Calculated properties

tetragonal GdB2C2 (P4/mbm, No. 127) by r2SCAN meta-GGA -> N(E_F) 0.17 per eV per atom